Ni(tmeda)Cl2 adsorbed on Al/Ni-terminated NiAl(110) precovered with 7.3 CH3 per nm², 1.64 nm² cell, tmeda: tetramethylethylenediamine
functional: rev-vdW-DF2
shortest Cl-Al distance (adsorbate Cl, surface Al): 2.40 Å
r_max(Ni–N), adsorbate-internal bonds: 2.10 Å
d(C–N) in the adsorbate: 1.48 Å
C–C bond length in the adsorbate: 1.52 Å
d(Ni–Cl) in the adsorbate: 2.29 Å

Al(CH3CH(CH2)CH3)Br2 on an Al-terminated D0₂₃-ZrAl3(110) slab
functional: rev-vdW-DF2
shortest Al-Zr distance (adsorbate Al, surface Zr): 2.92 Å
shortest aluminum-aluminum bond from adsorbate to surface: 2.95 Å
shortest Br-Al distance (adsorbate Br, surface Al): 2.47 Å
r_max(Al–Br), adsorbate-internal bonds: 2.69 Å
d(Al–C) in the adsorbate: 1.99 Å
C–C bond length in the adsorbate: 1.53 Å

In-Ga-Zn oxide (amorphous, 4:1:1 metal atomic ratio), O atom (neighbours Ga at 1.92 Å (which has 4 O), In at 2.13 Å (6 O), In at 2.30 Å (6 O), In at 2.34 Å (6 O)), non-defective cell, melt-quench realization 6, spectrum broadened by 1 eV, photon energies calibrated using the experimental ZnO peak
functional: LAK with a full core hole on r2SCAN geometries
remark: such values missed their lab check; a learned potential made the glass
photon energy at which the O K-edge absorption cross section first reaches 0.25 Mb: 532.00 eV
center of gravity of the O K-edge absorption from 528 to 548 eV: 538.34 eV
O K-edge XAS peak position (1st of 2 peaks): 533.9 eV
O K-edge XAS peak position (peak 2 of 2): 537.7 eV

diamond cubic Si, Al–C defect pair (Al_{Si}–C_{i}), total spin moment of 1 μB in the 0 charge state and 0 μB in the -1 charge state, with a metastable structure in the 0 charge state
functional: HSE06 + one-dimensional multiphonon theory
remark: other routes probably dominate; such values missed their lab check badly, and real capture can be far faster
electron capture cross-section σ_n at 300 K via direct multiphonon emission, defect charge q = 0 before capture: 2.5e-18 cm²
electron capture cross-section σ_n at 150 K via direct multiphonon emission, defect charge q = 0 before capture: 4e-19 cm²
electron capture cross-section σ_n at 450 K via direct multiphonon emission, defect charge q = 0 before capture: 1.1e-17 cm²
C_n (300 K, direct multiphonon capture, defect charge q = 0 before capture): 5.3e-11 cm³/s
E_a of the electron capture cross section around 300 K, defect initially in charge state 0: 0.09 eV

Rh(111) surface carrying 12.1 adsorbed iodine atoms per nm², with no termination before adsorption, removal of one surface atom as RhI3(g), surface area of 0.75 nm² per cell
functional: r2SCAN+rVV10
remark: not checked against measurements; a rebuilt layer, which a real surface needn't reach; an upper bound; r2SCAN+rVV10's magnetism here may be an artefact
ΔE_removal at the most favorable site found, with any ligands drawn from the surface: 2.91 eV

an extra Ir atom in amorphous AlN, charge +3, Fermi level at mid-gap, mean over cells' lowest sites
functional: r2SCAN+rVV10 on r2SCAN geometries
remark: not checked against measurements; a learned potential made the glass; charge or spin leaves the guest in some cells
insertion energy relative to bulk Ir: 5.60 eV
solution energy referenced to the isolated Ir atom: -1.98 eV

CuAl2 [#140], randomly placed Ag atoms on Al sites, 11.9 defects per 100 lattice sites, i.e. 18% of the Al sublattice, static lattice, directionally averaged
functional: LDA + Kubo-Greenwood on PBEsol geometries
ρ_0: 27.8 micro-ohm cm
specific residual resistivity of the defects ρ_0/c: 2.3 μΩ cm per % of sites

first transition state in the aqueous cleavage of the Ta-O bond of TaO(OH)2-OTaO(OH)2 (a cluster model of Ta2O5) by oxalic acid, 3 further explicit waters, etchant at 1 mol/L, a path on which the metal first binds the new group; at this point: Ta-O forms
functional: B3LYP-D4/C-PCM
Ta–O(leaving group) distance: 1.915 Å
magnitude of the unstable-mode frequency: 66 cm^-1
internuclear distance of the nascent Ta–O bond: 3.017 Å
forming bond–leaving group bond angle: 75 deg

COOH* → CO* + OH* on the Si-terminated ZrSi2(021) surface (c < a < b)
functional: RPBE//rev-vdW-DF2
remark: the barrier may be too low, as DFT didn't follow the whole path
activation barrier relative to the adsorbed reactant: 0.74 eV

β-Ga2O3 [#12], In–O defect pair (In_{Ga}–O_{i}), minimum-energy configuration at every charge state
functional: HSE06 hybrid DFT
remark: it may have changed its form; not checked against measurements
strain-induced shift in formation energy under -2% in-plane biaxial strain on (001), q = -2, E_F = E_VBM: 378 meV

interstitial H near the interface of amorphous Y2O3 on amorphous SiO2, 3.9 Å into the amorphous SiO2 from interface 1, bonded to 1 O at charge +1, bonded to 1 Si at charge -1
functional: HSE06 hybrid DFT
remark: one site in one model; its depth differs with its charge; this method missed its lab check
(+1/-1) charge transition level above the a-Y2O3 VBM: 3.04 eV
CTL (+1/-1) depth below the a-Y2O3 CBM: 2.12 eV
(+1/-1) charge transition level above the a-SiO2 VBM: 4.46 eV
CTL (+1/-1) depth below the a-SiO2 CBM: 3.01 eV

4H-SiC, Be–O defect pair (Be_{Si}–O_{i}), 4H polytype, 0 charge state, Si site with 4 C neighbors at 1.89–1.90 Å
functional: r2SCAN meta-GGA
remark: such values missed their lab check
initial-state Si 2p core-level binding energy shift relative to the pristine crystal, averaged over 3 atoms at 3.1 Å from the defect center (higher value of 2 inequivalent site types at that distance): -0.07 eV
silicon 2p initial-state core-level shift (CLS) in binding energy with respect to the pristine crystal, for the one atom with the lower value among 2 inequivalent types 3.2 Å from the center of the defect: -0.11 eV
initial-state Si 2p core-level binding energy shift relative to the pristine crystal for an atom 3.2 Å from the defect center (higher value of 2 inequivalent site types at that distance): -0.04 eV
Si 2p E_B(defective) − E_B(pristine) in the initial-state picture for an atom 3.3 Å from the defect centre: -0.24 eV
C 1s E_B(defective) − E_B(pristine) in the initial-state picture for an atom 3.5 Å from the defect centre: -0.06 eV

In-Ga-Zn oxide (amorphous, 1:3:6 metal atomic ratio), Zn atom (neighbours O at 2.01, 2.02 and 2.06 Å; H at 1.69 Å; nearest metal Zn at 2.88 Å; 1.69 Å from the defect) at an O vacancy holding one H (charge +1; as H on metal; the missing O was bonded to 1 Ga and 3 Zn; nearest metals Zn at 1.8 Å, Zn at 1.8 Å, Zn at 2.7 Å, Zn at 2.9 Å and Ga at 2.9 Å)
functional: LAK ΔSCF on r2SCAN geometries
remark: not checked against measurements; a learned potential made the glass; includes a lasting rearrangement of the glass; without the cell's charged background, about 0.2 eV higher per unit of positive charge
Zn 2p BE shift vs. mean Zn BE of the defect-free film: 0.47 eV

perovskite SrZrO3 supercell of 8 formula units with 1 Zr replaced by Sc and 1 H added interstitially, zero-stress geometry in P1, lowest-energy atomic arrangement found, axes chosen so that a_pc ≤ b_pc ≤ c_pc
functional: PBEsol on r2SCAN+rVV10 geometries
remark: not checked against measurements
avg. H Born effective charge (BEC, aa component): 0.78 e
mean Born charge of hydrogen in the b direction: 0.31 e
mean Born effective charge Z*_cc of H: 0.76 e

β-Si3N4(0001) with surface densities of 6.0 nm⁻² NH2 and 6.0 nm⁻² NH, further modified by 0.7 nm⁻² of added HF, recoil ejection of SiF(NH2) from the surface, outward-normal kick to SiF(NH2) (2× Si-N surface bonds, Si at −1.57 Å relative to the highest atom), 1.50 nm² cell area, 0 K, one trajectory, 13.35 eV recoil, fragment comprising the kicked atoms and ligands that remained bound to them, less any that dissociated
functional: r2SCAN molecular dynamics
remark: may be off, as the trajectory didn't conserve energy well
perpendicular kinetic energy of the ejecting fragment, t = 184.28 fs: 0.43 eV
perpendicular kinetic energy of the ejecting fragment, t = 237.38 fs: 0.15 eV

amorphous InGaZnO4 with a low mass density of 5.53 g cm⁻³, O atom (neighbours Ga at 1.88 Å (which has 4 O), In at 2.01 Å (4 O), Zn at 2.05 Å (4 O)), non-defective cell, melt-quench realization 7, spectrum broadened by 1 eV, photon energies calibrated using the experimental ZnO peak
functional: r2SCAN with a full core hole
remark: such values missed their lab check; a learned potential made the glass
photon energy at which the O K-edge absorption cross section first reaches 0.25 Mb: 530.62 eV
center of gravity of the O K-edge absorption from 528 to 548 eV: 538.25 eV
O K-edge XAS peak position (1st of 5 peaks): 531.1 eV
O K-edge XAS peak position (peak 2 of 5): 534.5 eV
E_peak (O K-edge absorption, peak 3 of 5): 537.2 eV
location of the 4th of 5 maxima in the O K-edge absorption cross-section: 541.2 eV

H-terminated Ge(110) (one H per surface Ge atom), etch step (*Ge)(*GeH)2GeH + H2(g) → (*GeH)2GeH2 + *GeH (H2 breaking the Ge-Ge back bond), simulation cell of 1.36 nm²
functional: RPBE//r2SCAN+rVV10
remark: r2SCAN+rVV10 missed its lab check on barriers
activation energy from the adsorbed state: 2.40 eV
transition-state energy relative to the separated reactants: 2.41 eV
E_a,rev: 1.75 eV

bilayer of H-MoSeTe (Te-Mo-Se from the bottom) on H-MoSeTe (Se-Mo-Te from the bottom) in AbA BcB stacking, sites labeled bottom to top, uppercase for anions and lowercase for cations
functional: rev-vdW-DF2
remark: not checked against measurements
change in electrostatic potential from the bottom vacuum to the top vacuum: -33.1 mV
in-plane rigid-layer mode frequency: 15.7 cm^-1
layer-breathing phonon frequency with the layers treated as rigid: 25.7 cm^-1
energy splitting of the two highest occupied bands at K: 47 meV
atom-averaged electrostatic potential of the upper layer minus that of the lower layer: -29.0 mV

Pd(111) surface carrying 7.6 adsorbed fluorine atoms per nm², with no termination before adsorption, surface area of 0.79 nm² per cell
functional: rev-vdW-DF2//r2SCAN+rVV10
remark: a rebuilt layer, which a real surface needn't reach; its electronic state is in doubt; r2SCAN+rVV10 missed its lab check on level shifts; r2SCAN+rVV10's magnetism here may be an artefact
work function: 6.71 eV
ΔΦ relative to the unmodified surface: 1.21 eV

ordered In0.25Al0.75P [#215], interstitial N (N_{i}), alloy with ordered site occupancies
functional: HSE06 hybrid DFT
remark: a lower state may be missing; this method missed its lab check on levels
E_ZPL (hole capture, initial charge -1): 1.34 eV
relaxation energy E_rel (hole capture, initial charge -1): 0.58 eV
average phonon energy ⟨ħω⟩ for hole trapping at a defect of charge -1: 50 meV
lower bound on the Huang–Rhys factor S for hole capture in charge state -1: 11.6
classical hole capture barrier from the configuration coordinate diagram (initial charge -1): 0.25 eV
peak photon energy emitted if hole capture by the -1 charge state is radiative: 0.76 eV

F-covered amorphous SiO2 (4.1 F atoms/nm²), ligand transfer F* + Ga(NMe2)3 → NMe2* + GaF(NMe2)2, which hands NMe2 to a top Si atom (originally bonded to 3 O and 1 F), surface area of 1.45 nm² per cell
functional: rev-vdW-DF2//r2SCAN+rVV10
remark: not checked against measurements; one patch of a glass that a learned potential made; other bonds change too; the surface is metastable, as it has a lower form
ΔE (separated reactants → separated products): -0.02 eV
ΔE_rxn (separated reactants → adsorbed products, before desorption): -0.79 eV
ΔE_des of the gaseous product: 0.77 eV

near-interfacial V_O in an amorphous La2O3/HfO2 bilayer, both layers amorphous, at a depth of 4.1 Å in amorphous HfO2 from interface 2, 3-fold coordinated by Hf
functional: HISS
remark: one site in one model; the same calculation in HSE06 missed its lab check
(+1/0) charge transition level above the a-La2O3 VBM: 3.66 eV

B-Ta2O5, As dopant on an O site (As_{O}), occupying 8f with 2 Ta neighbours averaging 1.92 Å, pure elements as chemical-potential references
functional: HSE06 hybrid DFT
remark: not checked against measurements
midgap formation energy: 2.73 eV
favored charge state for the Fermi level at the gap center: 5 e
formation energy at the VBM for charge state +5: -9.15 eV
formation energy at the VBM for charge state +3: -3.24 eV
formation energy at the VBM for charge state -1: 11.76 eV

HfSiO4 [I41/amd], F on O's site next to Ti on Hf's site, charge -1, Cs symmetry, local vibrational mode: the only one, mainly a stretch of Si-F, in a phonon gap
functional: PBEsol at r2SCAN's lattice
remark: its lab check passed, but had no case like this
harmonic vibrational frequency: 736 cm^-1